| Compound | Symmetry | Case | Functional | Remark | log₁₀ cv for 50% N trapping at 100 °C (cv in vacancies per host atom) | log₁₀ cv for 50% N trapping at 400 °C (cv in vacancies per host atom) | log₁₀ cv for 50% N trapping at 800 °C (cv in vacancies per host atom) |
|---|---|---|---|---|---|---|---|
| Pd2Si | P-62m | V_Pd–N complex, lowest in energy of the symmetry-distinct Pd sites | RPBE on rescaled r²SCAN geometries | not checked against measurements | -7.4 | -4.4 | -3.0 |